formula, space group, functional, atomic volume [Å^3/atom]
sodium diselenide, P6_3/mmc, DFT (LDA), 23.6
YMnFeGe2, I-4m2, DFT-r2SCAN, 17.3
ordered Sr0.5Ca0.5Si2, I-4m2, MACE-MPA-0 (machine-learned potential), 21.6
PtIn, Pm-3m, SevenNet-l3i5 (machine-learned potential), 18.4
HfZrSi2O8, I-4m2, DFT-PBEsol, 10.8
MnCoFe6Ni16, Cmmm, MEAM (force field), 11.3
YCuSTe, P21/c, PET-MAD-S 1.6+D3(BJ) (machine-learned potential), 21.2
ThNiPb, F-43m, DFT-r2SCAN, 24.2